{"compound": "HCHO* → HCO* + H* on C49 TiSi2(021) (Si-terminated, a < c < b setting)", "method": "RPBE//rev-vdW-DF2", "transition-state energy relative to the gas-phase reactant [eV]": 0.01}
{"compound": "substitutional S at the Ni site 0.2 Å below the Al/Ni-terminated NiAl(110) surface", "system": "S shifts off the site during geometry optimization", "method": "rev-vdW-DF2", "vertical position of S above the clean surface's outermost atoms [angstrom]": 1.25, "S off-centering distance [angstrom]": 1.93, "S–Ni nearest-neighbour distance [angstrom]": 2.25, "S–Al nearest-neighbour distance [angstrom]": 2.38, "net Bader charge of S [e]": -1.20, "maximum relaxation distance of any host atom [angstrom]": 0.17}
{"compound": "orthorhombic Pca2₁ HfO2", "system": "(011) film, -3% biaxial strain, single domain, axis 1 = long axis, axis 3 ∥ P (fluorite reference)", "method": "DFT-LDA", "remark": "not checked against measurements", "C11 [GPa]": 497, "C22 [GPa]": 467, "C33 [GPa]": 419, "C23 [GPa]": 165, "C13 [GPa]": 169, "C12 [GPa]": 217}
{"compound": "the gas-phase dissociative ionization e⁻ + Mg(OH)(OiPr) → Mg(OH) + OiPr⁺ (rearranged) + 2 e⁻", "method": "ωB97M-V//ωB97X-D3(BJ)", "remark": "not checked against measurements", "thermodynamic threshold energy at 0 K [eV]": 9.69}
{"compound": "aqueous equilibrium [In(H2O)6]³⁺ + C6H6NO6³⁻ ⇌ [In(C6H6NO6)(H2O)3] + 3 H2O", "system": "ligand, in any protonation state: nitrilotriacetate", "method": "PBE0-D3(BJ)/SMD//B3LYP-D4 with 12 explicit outer waters", "remark": "the same calculation in ωB97M-V/SMD missed its lab check; the method's mean absolute error on like measurements is 2.2 log units", "base-10 logarithm of the binding constant K at 25 °C": 23.0}
{"compound": "h-BN", "space_group": "P63/mmc", "system": "Rh on B's site", "method": "DD-RSH-CAM", "remark": "less sure for a partly filled d or f shell; a charge may not be stable", "(2+/+) defect level above the top of the valence band [eV]": 0.02, "(2+/+) defect level below the bottom of the conduction band [eV]": 6.71}
{"compound": "osmium", "space_group": "P63/mmc, No. 194", "system": "free-standing (10-10) slab, 1.9 nm thick,, 16 atomic layers thick, Os termination on both sides, each cut 0.79 Å above the adjacent plane, at 300 K, current ∥ [1-210], atomic-sphere projection", "method": "r2SCAN meta-GGA", "remark": "magnetic here, unlike the bulk, perhaps spuriously; functionals differ widely on its moments", "ballistic conductance projected onto layer 1 from the top, normalized to the total [%]": 9.3, "ballistic conductance projected onto layer 2 from the top, normalized to the total [%]": 7.1, "ballistic conductance projected onto layer 3 from the top, normalized to the total [%]": 6.7, "ballistic conductance projected onto layer 4 from the top, normalized to the total [%]": 5.6, "ballistic conductance projected onto layer 5 from the top, normalized to the total [%]": 5.2, "ballistic conductance projected onto layer 6 from the top, normalized to the total [%]": 5.9}
{"compound": "Au2Sr3", "space_group": "R-3, No. 148", "system": "geometry optimized at the r²SCAN level", "method": "HSE06 + Boltzmann transport with a constant mean free path", "remark": "not checked against measurements", "orbital magnetoresistance with the field perpendicular to the current (three-axis average, field × mean free path = 100 T nm) [%]": 6.0, "orbital magnetoresistance with the field perpendicular to the current (three-axis average, field × mean free path = 1000 T nm) [%]": 110, "relative resistivity change from orbital motion in a longitudinal magnetic field, averaged over three axes at Bℓ = 100 T nm [%]": 3.5, "relative resistivity change from orbital motion in a longitudinal magnetic field, averaged over three axes at Bℓ = 1000 T nm [%]": 46}
{"compound": "molybdenum phosphide", "space_group": "P-6m2, No. 187", "system": "free-standing (0001) slab, 0.8 nm thick,, conduction along [11-20] at 300 K, ordered array of 5.5 fluorine adatoms per nm² on the upper face of 5 atomic layers ending in molybdenum on both sides", "method": "PBEsol on rescaled r2SCAN geometries", "remark": "not checked against measurements", "Sharvin conductance per unit width with E_F shifted by -0.2 eV [G₀/nm]": 8.15, "Sharvin conductance per unit width with E_F shifted by -0.1 eV [G₀/nm]": 7.44, "Sharvin conductance per unit width with E_F shifted by +0.1 eV [G₀/nm]": 5.72, "Sharvin conductance per unit width with E_F shifted by +0.2 eV [G₀/nm]": 5.33}
{"compound": "NH2/NH-terminated amorphous Si3N4 (4.3 NH2/nm², 4.3 NH/nm²)", "system": "HfCl4 adsorbed on a full inhibitor layer of butylamine (bound by BuNH2 → C4H11N*; 1.7 per nm²), less one molecule per cell,, 1.16 nm² supercell, gas pressure 10 Pa", "method": "transition-state theory on r2SCAN+rVV10", "remark": "not checked against measurements; one patch of a glass that a learned potential made; the slab has a lower form; with estimated vibrations", "log10 of the equilibrium fractional coverage by the intact molecule at 250 °C, ignoring reactions": 0.0}
{"compound": "regular Si-O bond near the interface of nitrided SiO2 on Si(001)", "system": "0.9 Å into the amorphous SiO2 from interface 1, total charge 0, reaction: among the atoms of Si-O + H2, a step that breaks H-H and forms Si-H and O-H", "method": "r2SCAN meta-GGA", "remark": "one path at one site in one model; not checked against measurements", "E_FS − E_IS [eV]": 2.34}
{"compound": "Rh2B", "space_group": "Pnma, No. 62", "method": "r2SCAN+rVV10//rev-vdW-DF2", "remark": "not checked against measurements", "free energy of formation at 200 °C from harmonic phonons [eV per atom]": -0.264, "free energy of formation at 300 °C from harmonic phonons [eV per atom]": -0.269, "free energy of formation at 400 °C from harmonic phonons [eV per atom]": -0.274}